{"compound": "Ca5Mg4Ag", "space_group": "P4/mmm", "method": "r²SCAN", "plasma frequency [eV]": 5.23, "v_F,rms [×10⁵ m/s]": 6.37, "ρλ [×10⁻¹⁶ Ω m²]": 12.5, "minimum plasma frequency [eV]": 4.98, "ħω_p (max) [eV]": 5.35, "best-axis ρλ [×10⁻¹⁶ Ω m²]": 11.8}